{"compound": "ordered Cs1.5Rb0.5AuSb", "space_group": "Pm, monoclinic", "method": "PBEsol+D3(BJ)", "remark": "doubtful: it relaxed to a cell whose proportions differ from the given one's by over 8%", "calculated band gap [eV]": 0.89}
{"compound": "ZnHOF", "space_group": "Pmn21, orthorhombic", "method": "r2SCAN+D3(BJ)-ATM", "static εr": 8.9}